DFT results

Task: estimate the DFT-HSE06 result for the (110) surface plane of Rb4HfTe4 in I-42m, tetragonal (10.5-Å-thick slab).
Answer: calculated band gap 2.91 eV

Q: What does HISS give for a 2D sheet of Mn3PtS8 in R-3m, rhombohedral (1-layer-thick film)?
A: The calculated band gap is 0.91 eV.

Task: estimate the DFT-PBEsol result for BiSO in I4/mmm, tetragonal.
Answer: calculated band gap 0.26 eV

Q: What does r2SCAN+SOC give for LaPtAlSi2 in I4mm, tetragonal?
A: The calculated band gap is 0.00 eV.

Task: estimate the r2SCAN+SOC result for the (110) surface plane of MgSc3Ir2 in P4/mmm, tetragonal (6.6-Å-thick slab).
Answer: calculated band gap 0.00 eV

Q: What does HSE12s give for a (010)-oriented film of La6Ag5Al (around 8 Å thick, {110} surface in the parent cubic setting, substitutional Zn on the outermost Ag sites)?
A: The calculated band gap is 0.00 eV.

Task: estimate the DFT-HSE06 result for ScCoCuIn in F-43m, cubic.
Answer: calculated band gap 0.00 eV

Task: estimate the DFT-r2SCAN result for VCr3Al5 in Imm2, orthorhombic (remark: doubtful).
Answer: calculated band gap 0.00 eV